Task: estimate the WC result for AuNaHPS4 [P1, no. 1].
Answer: formation energy -0.4 eV/atom